o-HfO2 (Pca21), complex formed by an yttrium dopant on a hafnium site and a strontium dopant on a hafnium site, charge 0, spin 1/2, about C1 symmetry, nucleus: O with 2 Hf at 2.10 to 2.12 Å, 1 O at 2.33 Å and 1 Sr at 2.47 Å, with the most spin by DFT-HSE06 (remark: a lower, rearranged state exists; the electron may be partly the host's own) -> isotropic ¹⁷O hyperfine coupling a -50.6 MHz, axial ¹⁷O hyperfine coupling b (A∥ = a + 2b) -109 MHz, quadrupole coupling eQVzz/h of ¹⁷O -12.1 MHz, field-gradient asymmetry η 0.21, net spin on the atom (in its Voronoi cell) 0.705 electrons, net s spin on the atom (in its PAW sphere) 0.011 electrons
monoclinic ZrO2 (P21/c), F on O's site next to Ti on Zr's site, charge -1, spin 1, on the O site with 3 Zr at a mean 2.09 Å, about C1 symmetry, nucleus: O with 2 Zr at 1.99 to 2.07 Å and 1 Ti at 2.14 Å, 2.14 Å from the atom with the most spin by DD-PBE0 on HSE06 geometries -> isotropic ¹⁷O hyperfine coupling a 3.50 MHz, axial ¹⁷O hyperfine coupling b (A∥ = a + 2b) 0.38 MHz, quadrupole coupling eQVzz/h of ¹⁷O -0.62 MHz, net spin on the atom (in its Voronoi cell) 0.038 electrons
alpha-Al2O3 (R-3c), C on Al's site next to Si on Al's site, charge -1, spin 1/2, about C1 symmetry, nucleus: O with 1 C at 1.43 Å and 3 Al at 1.92 to 2.07 Å, 1.43 Å from the atom with the most spin by DFT-HSE06 -> isotropic ¹⁷O hyperfine coupling a -17.6 MHz, axial ¹⁷O hyperfine coupling b (A∥ = a + 2b) -11.1 MHz, quadrupole coupling eQVzz/h of ¹⁷O -7.88 MHz, field-gradient asymmetry η 0.32, net spin on the atom (in its Voronoi cell) 0.056 electrons, net s spin on the atom (in its PAW sphere) 0.002 electrons
ordered Hf0.5Zr0.5O2 (Pc), complex formed by a zirconium-site vacancy and a tungsten dopant on a hafnium site, polar orthorhombic phase, Hf and Zr in alternate (001) planes, charge -3, spin 1/2, about C1 symmetry, nucleus: O with 1 W at 2.09 Å, 2 Zr at 2.14 to 2.38 Å and 1 Hf at 2.23 Å, 2.09 Å from the atom with the most spin by PBEsol on HSE06 geometries -> isotropic ¹⁷O hyperfine coupling a 1.36 MHz, axial ¹⁷O hyperfine coupling b (A∥ = a + 2b) -4.89 MHz, quadrupole coupling eQVzz/h of ¹⁷O -1.53 MHz, net spin on the atom (in its Voronoi cell) 0.046 electrons
MgO (Fm-3m), Ga on Mg's site next to interstitial H, charge +1, spin 1/2, about C4v symmetry, nucleus: O with 1 H at 1.03 Å and 5 Mg at 1.93 to 2.18 Å, 1.03 Å from the atom with the most spin by r2SCAN on HSE06 geometries (remark: this charge is never the stable one; in a test radical the isotropic part was over 25% off the all-electron value) -> isotropic ¹⁷O hyperfine coupling a -168 MHz, axial ¹⁷O hyperfine coupling b (A∥ = a + 2b) -28.2 MHz